the RhCl2⁻ + NH2⁺ ion-pair channel of gas-phase RhCl2(NH2) under electron impact was studied in B2GP-PLYP-D3(BJ)//ωB97X-D3(BJ) (remark: not checked against measurements; a ground state's spin is unsure), where its thermochemical threshold at 0 K equals 10.09 eV.

MoO(NH3)(OH) adsorbed on Mo/N-terminated β-Mo2N(001) was studied in r²SCAN+rVV10//rev-vdW-DF2 (remark: the same calculation in rev-vdW-DF2 missed its lab check), where its E_f (vs. Mo(s), NH3(g), H2O(g), H2(g)) equals -3.29 eV.

Within r²SCAN on r²SCAN+rVV10 geometries, an O atom (in a molecule with no bond to the surface; bonded to C; accepting 2 H bonds from O) of intact adsorbed acetylacetone (enol) on a-SiO2 with OH coverage of 4.1 nm⁻² (θ = 0.69 nm⁻²) (remark: one small patch, and a learned potential made the glass; the surface is metastable, as it has a lower form) is found to have a Bader effective charge of oxygen in the ground state of -1.21 e, a Bader charge on O in the core-hole state, including the charge of the hole of -0.72 e and a Bader electron gain ΔN of the adsorbate in response to core ionization (overestimates the transferred charge) of 0.08.

Substitutional Co on the Zr site (Co_Zr) in monoclinic zirconium dioxide (P21/c) (μ_tot(q = +2) = 5 μB, μ_tot(q = +1) = 4 μB) was studied in HSE06 (remark: the same atoms are lower as another defect; the spin is unsure), where its mass-weighted displacement ΔQ between charge states +2 and +1 equals 2.39 amu^½ Å and its largest atomic displacement between the +2 and +1 charge states equals 0.13 Å.

An O atom (bonded to 2 In and 2 Ga; 3.37 Å from the defect) at interstitial H (charge +1; as a hydroxyl; nearest metals Ga at 2.5 Å, Zn at 2.7 Å, Zn at 2.7 Å, In at 2.8 Å and Zn at 2.8 Å) in a-InGaZnO4 obtained at a quenching rate of 3 K ps⁻¹ was studied in r²SCAN (remark: such values missed their lab check; a learned potential made the glass), where its oxygen-17 quadrupolar coupling C_Q equals -1.90 MHz and its ηQ equals 0.67.

the prereactive complex in the gas-phase abstraction reaction of H atoms with TiBr4 forming TiBr3 and HBr (doublet spin state) was studied in r²SCAN-D4//ωB97X-D3(BJ) (remark: not checked against measurements), where its H_rel (298 K, separated reactants as zero) equals -2.3 kJ/mol.

The reaction P-O + H2O → P-OH + H-O of one molecule with one P-O bond in phosphosilicate glass (P/Si molar ratio 0.125, simulated as Si32P4O74) (attack at the P of one PO4 unit, 1.59 Å bond taken as typical, leaving O shared by 2 P with a bridging angle of 133°) was studied in r²SCAN+rVV10 (remark: not checked against measurements; the glass is a bond-switching model), where its encounter complex energy relative to the infinitely separated molecule and glass equals -0.60 eV.

Within ωB97M-V//ωB97X-D3(BJ), gaseous SiH3(NHtBu) (name: (tert-butylamino)silane) is found to have a N 2p component of the MO emptied upon vertical ionization of 71 %, a H 1s component of the MO emptied upon vertical ionization of 14 %, a C 2p component of the MO emptied upon vertical ionization of 12 % and an RMS radius of the orbital vacated by vertical ionization of 1.6 Å.

Within PBEsol on HSE06 geometries, interstitial H in 4H-SiC (P63mc) (4H polytype, charge 0, spin 1/2, about C3v symmetry, nucleus: Si with 4 C at 1.88 to 1.90 Å, 3.65 Å from the atom with the most spin, mean of 3 alike) (remark: this charge is never the stable one) is found to have a N↑ − N↓ in the atom's Voronoi cell of 0.007 electrons.

Zn/Zr co-substituted wurtzite AlN with cation-site fractions of 16.7% Zn and 16.7% Zr ((0001) thin film under -3% biaxial strain, one quasirandom Al32Zn8Zr8N48 supercell, monodomain state) was studied in r²SCAN (remark: not checked against measurements), where its C11 equals 340 GPa, its C12 equals 165 GPa, its C13 equals 126 GPa, its C33 equals 336 GPa and its C44 equals 75 GPa.

Within PBEsol ΔSCF on r²SCAN+rVV10 geometries, a Cl atom (bonded to Al, and to 2 Mo of the surface) of intact adsorbed AlCl3 on clean Mo(110) (θ = 0.89 nm⁻²) (remark: its lab check passed, but had no case like this; at best metastable, as a reacted form is lower) is found to have a Cl 2p3/2 BE (vs. EF, one-point calibration to experiment) of 199.35 eV.

a shorted capacitor of polar (Pca21) ZrO2 (111) between Rh(111) electrodes (6 cation planes thick, fcc Rh strained to fit the film, abrupt single-domain model, polarization counted from cubic fluorite, at the interface that the polarization points toward) was studied in r²SCAN+rVV10 (remark: not checked against measurements), where its distance along the interface normal from the film's last cations to the 1st electrode layer equals 2.74 Å, its interface-plane rumpling on the electrode side equals 0.17 Å, its Bader charge summed over the near half of the electrode, per interface area equals -1.13 e/nm², its Bader atomic charge averaged over the film's outermost O atoms equals -1.25 e and its maximum vertical offset Δz of the film's O from its outermost cations (positive toward the electrode) equals 0.78 Å.

Within PBEsol, t-HfO2:Fe (P42/nmc) with 18.8% Fe on the cation sublattice and 4.69% charge-compensating V_O on the O sublattice (no applied stress, one SQS realization with cell contents Hf26Fe6O61) (remark: not checked against measurements; the tetragonal cell is distorted, and is tetragonal only on average; the gap is narrow, which makes responses unsure) is found to have an ε∞ (mean) of 5.62.

The reaction O-[C4H12NSi]* + HfCp2Me2 → O-Hf(C5H5)2Me* + [C4H12NSi]Me (HfCp2Me2 = bis(cyclopentadienyl)dimethylhafnium) at a full inhibitor layer of bis(dimethylamino)dimethylsilane (bound by SiMe2(NMe2)2 + H* → SiC4H12N* + C2H7N; 1.7 per nm²) on amorphous HfO2 with 6.7×10¹⁴ OH/cm² (A = 1.19 nm² per cell) was studied in rev-vdW-DF2//r²SCAN+rVV10 (remark: not checked against measurements; a higher saddle may lie on the way; from a constrained structure, not a true saddle; one patch of a glass that a learned potential made), where its transition-state level, with the zero of energy at the separated reactants equals 2.85 eV and its Ea from the adsorbed state equals 3.37 eV.

Within optB88-vdW//rev-vdW-DF2, the elementary step Co(CO)2* + * → Co(CO)* + CO* on Si-terminated CoSi2(111) (remark: this method puts whole depositions too far uphill) is found to have a ΔEr (each adsorbed species calculated separately) of -0.44 eV.

Within transition-state theory on rev-vdW-DF2//r²SCAN+rVV10, the reaction [C6H4N3]* + Hf(NMe2)4 → NMe2* + [C6H4N3]Hf(NMe2)3* (Hf(NMe2)4 = tetrakis(dimethylamido)hafnium) at a full inhibitor layer of benzotriazole (bound by benzotriazole → C6H4N3* + ½ H2; 4.7 per nm²), less one molecule per cell, on bare Cu(111) (1.48 nm² cell, gas at 10 Pa) (remark: not checked against measurements; an unconfirmed saddle; with estimated vibrations) is found to have a log10 of the forward rate constant from the adsorbed state (s⁻¹) at 250 °C of -12.9.

Within CCSD(T)//ωB97X-D3(BJ), gaseous InBr2I (name: dibromoiodoindium) (remark: not checked against measurements; probably a little low, as the bonds to iodine come out too short) is found to have a vertical first electron affinity of 1.20 eV and an E(neutral) − E(anion) at the anion's equilibrium geometry of 3.23 eV.

conversion of the ring species cyclo[CCHCHCHCH]* to cyclo[CCCHCHCH]* with release of H* onto Ru(10-11) was studied in rev-vdW-DF2 (remark: this method missed its lab check), where its intrinsic activation energy of the surface step, from the adsorbed reactant equals 0.59 eV.

gaseous Sn(NHMe)4⁺ (doublet, cation of: tetrakis(methylamido)tin) was studied in ωB97X-D3(BJ), where its ZPVE equals 5.860 eV.

Within a collision-limit estimate on PBE0-D3(BJ), the gas-phase reaction GaH2(SiH3) → GaH(SiH3) + H (remark: not checked against measurements) is found to have an upper-bound log10 k(p→∞) at 200 °C, with k in s⁻¹ of -18.2, an upper-bound log10 k(p→∞) at 300 °C, with k in s⁻¹ of -12.1 and an upper-bound log10 k(p→∞) at 400 °C, with k in s⁻¹ of -7.9.

an N dangling bond (backed by two Si) with added H near the interface of nitrided SiO2 on Si0.75Ge0.25(110) strained to Si (located in Si0.75Ge0.25, interface 2 at a distance of 0.2 Å) was studied in r²SCAN (remark: one site in one model; the defect moves or rebonds away from this site; a lower structure may be missing; the same calculation in HSE06 missed its lab check), where its binding energy of H relative to a free H atom (positive if bound), charge state 0 before and after binding equals 3.37 eV, its E_bind(H) (relative to the isolated atom, εF at the VBM of Si0.75Ge0.25, positive if exothermic) equals 3.24 eV, its H binding energy relative to the gas-phase atom (positive when bound, EF midway between the VBM and CBM of Si0.75Ge0.25) equals 3.37 eV and its hydrogen binding energy referenced to the isolated atom in the n-type limit (Fermi energy at the CBM of Si0.75Ge0.25, positive if favorable) equals 3.37 eV.

An O atom (bonded to 1 In and 2 Ga; 3.91 Å from the defect) at interstitial H (charge +1; as a hydroxyl; nearest metals Zn at 2.4 Å, In at 2.6 Å, In at 2.6 Å, Ga at 2.9 Å and Ga at 3.0 Å) in amorphous oxide with a metal composition of In:Ga:Zn = 1:2:1 was studied in r²SCAN (remark: not checked against measurements; a learned potential made the glass; without the cell's charged background, about 0.2 eV higher per unit of positive charge; with the core hole its sign may differ), where its initial-state contribution to the O 1s binding energy shift from the average over O atoms in the defect-free film equals -0.05 eV and its initial-state contribution to the O 1s binding energy shift, referenced to the same atom with no defect present equals 0.08 eV.

MoO2Cl2 adsorbed on a full inhibitor layer of aniline (bound by aniline + OH* → C6H6N* + H2O; 4.5 per nm²), less one molecule per cell, on amorphous Al2O3 with 7.2 OH per nm² (1.11 nm² cell, gas at 10 Pa) was studied in transition-state theory on optB88-vdW//r²SCAN+rVV10 (remark: not checked against measurements; one patch of a glass that a learned potential made; the slab has a lower form; with estimated vibrations), where its base-10 logarithm of the equilibrium fractional coverage of the intact adsorbate at 400 °C, without reactions equals -9.0.

the gas-phase reaction S(OMe)2 → SH(OMe) + HCHO was studied in r²SCAN-D4//PBE0-D3(BJ) (remark: not checked against measurements), where its reaction enthalpy at 298 K equals 49.1 kJ/mol.

Within PBE0-D3(BJ)/SMD//B3LYP-D4, the aqueous cleavage of the Hf-O bond of Hf(OH)3-OTi(OH)3 (a cluster model of doped or mixed HfO2) by H3PO4 (3 additional explicit waters, etchant concentration 1 mol L⁻¹, via initial coordination of the entering ligand to the metal, not the lowest route located) (remark: this method missed its lab check; rough, as a constrained structure stands in for a saddle; the metal has fewer neighbors than in many solids, so may react far more easily than its film; the metal may hold too few waters; ωB97M-V's barriers on metals are below measured ones; forms with a further bridge, which can be much lower, were left out) is found to have an activation free energy at 25 °C (largest rise from the reactants or any earlier minimum) of 74.3 kJ/mol.

The initial uptake of tetrakis(tert-butoxo)hafnium after the inhibitor acetylacetone (enol) (100 Pa; a layer with a one-molecule gap in each cell wherever it stays) on clean copper (111) versus OH-terminated amorphous HfO2 (6.7 OH/nm²) (precursor pressure of 10 Pa) was studied in transition-state theory on optB88-vdW//r²SCAN+rVV10 (no better than guessing on published processes) (remark: r2SCAN+rVV10 missed its lab check on sticking probabilities; first steps on ideal surfaces, not a film's selectivity; one patch of a glass that a learned potential made; this approach missed its lab check on selectivity; uptake on Cu(111) may be too high; uptake on HfO2 is rough), where its log10 of the uptake selectivity for Cu(111) over HfO2 (ratio of rates) at 150 °C equals 18.4.

Zn at the Cu(111)/TiN(111) coincidence interface with N-terminated TiN (one solute per 0.66 nm² of interface, lattice-matched at 4:3 surface cells with a 30° twist, mismatch strain of -2.4% and -2.4% taken up by TiN) was studied in RPBE (remark: the same calculation in r2SCAN missed its lab check; an idealized interface, with no sites tried inside the TiN), where its change in ideal work of separation per segregant atom, Rice-Wang thermodynamic model, segregant on the TiN fracture surface (negative if embrittling) equals -0.07 eV.

Within PBE0-D3(BJ), the gas-phase reaction GaEt3 → GaHEt2 + C2H4 (remark: not checked against measurements) is found to have a reaction enthalpy at 298 K of 123.9 kJ/mol and a reaction entropy at 298 K and 1 bar of 159 J/(mol K).

Within PBEsol, a 6-atom Cu cluster on bare WC(0001), ending in W (unreacted with the surface) (remark: the same calculation in r2SCAN+rVV10 missed its lab check; a larger cell may hold a lower, longer shape) is found to have an energy of the heaped or upright form less the flat-lying form of 0.83 eV.

Within ωB97M-V//ωB97X-D3(BJ), the gas-phase silylation AlH(CH3)2 + SiH2Cl2 → AlH(SiHCl2)(CH3) + CH4 is found to have an Eckart transmission coefficient for the highest-energy transition state at 100 °C of 4.3, an Eckart transmission coefficient for the highest-energy transition state at 200 °C of 2.3, an Eckart transmission coefficient for the highest-energy transition state at 300 °C of 1.7 and an Eckart transmission coefficient for the highest-energy transition state at 400 °C of 1.5.

The reaction [C6H3N3]H* + RuO4 → [C6H3N3]ORuO2(OH)* at a full inhibitor layer of benzotriazole (bound by benzotriazole → C6H4N3* + ½ H2; 5.0 per nm²) on bare TiN(100) (1.78 nm² cell, gas at 10 Pa) was studied in transition-state theory on r²SCAN+rVV10 (remark: not checked against measurements; from a constrained structure, not a true saddle; the adsorbed precursor is ionized, so this holds only at about one per cell; the true top may be higher; with estimated vibrations), where its log10(r_net / s⁻¹) per site at 150 °C, competing reactions neglected equals 0.0, its log10(r_net / s⁻¹) per site at 250 °C, competing reactions neglected equals -0.2 and its log10(r_net / s⁻¹) per site at 350 °C, competing reactions neglected equals -0.5.

Within ωB97X-D3(BJ), the exchange reaction ZrCl4(g) + SiH2Cl2(g) → ZrHCl3(g) + SiHCl3(g) is found to have a length of the first reactant's zirconium–chlorine bond undergoing reaction of 2.31 Å, a MBO(Zr–Cl) for the reacting bond in the first reactant of 1.12, a Hirshfeld charge of Zr in the first reactant of 0.63 e, a reacting Si-H bond distance in reactant 2 of 1.47 Å, a Mayer bond index for the Si-H bond that reacts in the second reactant of 0.94 and a Hirshfeld charge at the Si center of the second reactant of 0.35 e.